DFT results

ordered Hf₀.₇₅Ti₀.₂₅ (Imm2); DFT (r2SCAN); Drude plasma frequency 3.95 eV; root-mean-square Fermi velocity 4.24 ×10⁵ m/s; figure of merit ρ0λ 13.9 ×10⁻¹⁶ Ω m²; smallest intraband plasma frequency 3.93 eV; largest principal value of ωp 3.99 eV; ρλ product along the best axis 13.2 ×10⁻¹⁶ Ω m²
Ir₄Cu₂B₃ (Amm2); DFT (r2SCAN); Drude plasma frequency 5.23 eV; root-mean-square Fermi velocity 6.48 ×10⁵ m/s; figure of merit ρ0λ 12.2 ×10⁻¹⁶ Ω m²; smallest intraband plasma frequency 3.08 eV; largest principal value of ωp 6.22 eV; ρλ product along the best axis 8.70 ×10⁻¹⁶ Ω m²
Ca₂AuSb (P4/mmm); r²SCAN+rVV10; Drude plasma frequency 4.08 eV; root-mean-square Fermi velocity 7.68 ×10⁵ m/s; figure of merit ρ0λ 24.0 ×10⁻¹⁶ Ω m²; smallest intraband plasma frequency 2.27 eV; largest principal value of ωp 6.29 eV; ρλ product along the best axis 10.4 ×10⁻¹⁶ Ω m²
Ti4ZnSbN2 (P-6m2); DFT (r2SCAN); Drude plasma frequency 3.33 eV; root-mean-square Fermi velocity 2.91 ×10⁵ m/s; figure of merit ρ0λ 15.3 ×10⁻¹⁶ Ω m²; smallest intraband plasma frequency 1.81 eV; largest principal value of ωp 3.88 eV; ρλ product along the best axis 11.4 ×10⁻¹⁶ Ω m²
La₃Rh₂PtIn₃ (P6̄2m); DFT (r2SCAN); Drude plasma frequency 3.21 eV; root-mean-square Fermi velocity 4.19 ×10⁵ m/s; figure of merit ρ0λ 21.3 ×10⁻¹⁶ Ω m²; smallest intraband plasma frequency 2.38 eV; largest principal value of ωp 4.44 eV; ρλ product along the best axis 11.7 ×10⁻¹⁶ Ω m²
Fe₃NiRh₁₂ (P4/mmm); DFT (r2SCAN); Drude plasma frequency 4.27 eV; root-mean-square Fermi velocity 3.22 ×10⁵ m/s; figure of merit ρ0λ 9.67 ×10⁻¹⁶ Ω m²; smallest intraband plasma frequency 3.59 eV; largest principal value of ωp 4.57 eV; ρλ product along the best axis 8.57 ×10⁻¹⁶ Ω m²
SrAuVTe₃ (P2₁/m); r²SCAN+rVV10; Drude plasma frequency 1.22 eV; root-mean-square Fermi velocity 1.63 ×10⁵ m/s; figure of merit ρ0λ 59.2 ×10⁻¹⁶ Ω m²; smallest intraband plasma frequency 0.86 eV; largest principal value of ωp 1.57 eV; ρλ product along the best axis 39.4 ×10⁻¹⁶ Ω m²
Y₂Zn₃Sn (Fmmm); DFT (r2SCAN); Drude plasma frequency 3.48 eV; root-mean-square Fermi velocity 4.27 ×10⁵ m/s; figure of merit ρ0λ 18.8 ×10⁻¹⁶ Ω m²; smallest intraband plasma frequency 3.13 eV; largest principal value of ωp 3.71 eV; ρλ product along the best axis 16.0 ×10⁻¹⁶ Ω m²
LaRuGe (P4/nmm); DFT (r2SCAN); Drude plasma frequency 3.20 eV; root-mean-square Fermi velocity 3.23 ×10⁵ m/s; figure of merit ρ0λ 16.4 ×10⁻¹⁶ Ω m²; smallest intraband plasma frequency 3.03 eV; largest principal value of ωp 3.50 eV; ρλ product along the best axis 13.5 ×10⁻¹⁶ Ω m²
SrAg2As2 (P4/nmm); DFT (r2SCAN); Drude plasma frequency 3.99 eV; root-mean-square Fermi velocity 6.18 ×10⁵ m/s; figure of merit ρ0λ 21.4 ×10⁻¹⁶ Ω m²; smallest intraband plasma frequency 1.93 eV; largest principal value of ωp 4.69 eV; ρλ product along the best axis 15.9 ×10⁻¹⁶ Ω m²
La₂PtGe₆ (C2/m); DFT (r2SCAN); Drude plasma frequency 2.30 eV; root-mean-square Fermi velocity 4.56 ×10⁵ m/s; figure of merit ρ0λ 44.9 ×10⁻¹⁶ Ω m²; smallest intraband plasma frequency 1.36 eV; largest principal value of ωp 2.93 eV; ρλ product along the best axis 28.9 ×10⁻¹⁶ Ω m²
YCu₂B₂C (I4/mmm); DFT (r2SCAN); Drude plasma frequency 5.12 eV; root-mean-square Fermi velocity 7.47 ×10⁵ m/s; figure of merit ρ0λ 14.5 ×10⁻¹⁶ Ω m²; smallest intraband plasma frequency 4.46 eV; largest principal value of ωp 5.42 eV; ρλ product along the best axis 13.0 ×10⁻¹⁶ Ω m²
Cr₂VO₆ (Pbcn); r²SCAN+U; Drude plasma frequency 0.41 eV; root-mean-square Fermi velocity 1.11 ×10⁵ m/s; figure of merit ρ0λ 380 ×10⁻¹⁶ Ω m²; smallest intraband plasma frequency 0.16 eV; largest principal value of ωp 0.55 eV; ρλ product along the best axis 226 ×10⁻¹⁶ Ω m²
Ca₂Au₃In₆ (P6̄2m); DFT (r2SCAN); Drude plasma frequency 3.96 eV; root-mean-square Fermi velocity 7.04 ×10⁵ m/s; figure of merit ρ0λ 23.8 ×10⁻¹⁶ Ω m²; smallest intraband plasma frequency 3.26 eV; largest principal value of ωp 5.07 eV; ρλ product along the best axis 13.5 ×10⁻¹⁶ Ω m²
Ba₂Pt₃In₅ (Ibam); DFT (r2SCAN); Drude plasma frequency 3.33 eV; root-mean-square Fermi velocity 4.68 ×10⁵ m/s; figure of merit ρ0λ 22.4 ×10⁻¹⁶ Ω m²; smallest intraband plasma frequency 2.79 eV; largest principal value of ωp 3.76 eV; ρλ product along the best axis 16.4 ×10⁻¹⁶ Ω m²
BaRh₃BAs (Cmcm); DFT (r2SCAN); Drude plasma frequency 2.14 eV; root-mean-square Fermi velocity 3.46 ×10⁵ m/s; figure of merit ρ0λ 39.4 ×10⁻¹⁶ Ω m²; smallest intraband plasma frequency 1.47 eV; largest principal value of ωp 2.84 eV; ρλ product along the best axis 24.9 ×10⁻¹⁶ Ω m²
NbAu₂ (P6/mmm); DFT (r2SCAN); Drude plasma frequency 4.69 eV; root-mean-square Fermi velocity 7.31 ×10⁵ m/s; figure of merit ρ0λ 17.5 ×10⁻¹⁶ Ω m²; smallest intraband plasma frequency 2.97 eV; largest principal value of ωp 6.95 eV; ρλ product along the best axis 9.36 ×10⁻¹⁶ Ω m²
EuCo9Si2 (I41/amd); DFT (r2SCAN); Drude plasma frequency 2.46 eV; root-mean-square Fermi velocity 1.77 ×10⁵ m/s; figure of merit ρ0λ 19.8 ×10⁻¹⁶ Ω m²; smallest intraband plasma frequency 2.40 eV; largest principal value of ωp 2.59 eV; ρλ product along the best axis 18.8 ×10⁻¹⁶ Ω m²
YCm₄N₅ (I4/m); DFT (r2SCAN); Drude plasma frequency 1.71 eV; root-mean-square Fermi velocity 4.73 ×10⁵ m/s; figure of merit ρ0λ 85.0 ×10⁻¹⁶ Ω m²; smallest intraband plasma frequency 1.67 eV; largest principal value of ωp 1.73 eV; ρλ product along the best axis 83.3 ×10⁻¹⁶ Ω m²
ReTcO₆ (Fm3̄m); DFT (r2SCAN); Drude plasma frequency 5.54 eV; root-mean-square Fermi velocity 8.04 ×10⁵ m/s; figure of merit ρ0λ 12.9 ×10⁻¹⁶ Ω m²
Mg8Pd2Ag (Cm); DFT (r2SCAN); Drude plasma frequency 6.16 eV; root-mean-square Fermi velocity 9.01 ×10⁵ m/s; figure of merit ρ0λ 12.5 ×10⁻¹⁶ Ω m²; smallest intraband plasma frequency 5.31 eV; largest principal value of ωp 6.73 eV; ρλ product along the best axis 10.7 ×10⁻¹⁶ Ω m²
Mg₂Pt₃Al₉ (Cmcm); DFT (r2SCAN); Drude plasma frequency 3.20 eV; root-mean-square Fermi velocity 6.17 ×10⁵ m/s; figure of merit ρ0λ 32.5 ×10⁻¹⁶ Ω m²; smallest intraband plasma frequency 2.44 eV; largest principal value of ωp 3.55 eV; ρλ product along the best axis 25.2 ×10⁻¹⁶ Ω m²
EuY2Cu2Al7 (R-3m); DFT (r2SCAN); Drude plasma frequency 3.18 eV; root-mean-square Fermi velocity 3.74 ×10⁵ m/s; figure of merit ρ0λ 19.7 ×10⁻¹⁶ Ω m²; smallest intraband plasma frequency 2.49 eV; largest principal value of ωp 3.47 eV; ρλ product along the best axis 16.5 ×10⁻¹⁶ Ω m²
Pd8Au2Al (C2/m); DFT (r2SCAN); Drude plasma frequency 4.14 eV; root-mean-square Fermi velocity 3.35 ×10⁵ m/s; figure of merit ρ0λ 12.7 ×10⁻¹⁶ Ω m²; smallest intraband plasma frequency 3.63 eV; largest principal value of ωp 4.67 eV; ρλ product along the best axis 11.7 ×10⁻¹⁶ Ω m²